Simulation summary

Within PET-OMat-S (machine-learned potential), Ti$_2$SrSi$_2$ in P$\bar{3}$m1 is found to have a min. optical phonon freq. at Γ (imag. as negative) of 105.2 1/cm.

Within PET-OMat-S (machine-learned potential), AlMoTiC in P$\bar{3}$m1 is found to have a min. optical phonon freq. at Γ (imag. as negative) of 88.65 1/cm.